Simulation summary

Within r2SCAN+D3(BJ), substitutional Ru on the Ga site (Ru_Ga) in tetragonal AgGaS2 (site fraction 1/10) is found to have a substitution energy E_sub of 2.91 eV.

Within PBEsol, Ta substituting for Ti in TiCr2 [Fd-3m] (1 in 8) is found to have a density of states within about 0.4 eV of the Fermi energy of 0.640 states/eV per atom.

A (100)-oriented film of LaO3V (roughly 8 Å in thickness, outermost O sites occupied by Se) was studied in r2SCAN, where its highest spin moment of any atom equals 1.593 μB.

ZrRhAs [Pnma] was studied in PBEsol, where its V/N equals 16.1 Å^3/atom.